Computed values

Crystal & Space group & Method & n$_{max}$ − n$_{min}$ & Refr. index \\
\hline
Li$_3$Sn$_2$Cl$_7$ & P1 & r2SCAN, of the electrons alone, at long wavelengths & 0.122 & 1.984 \\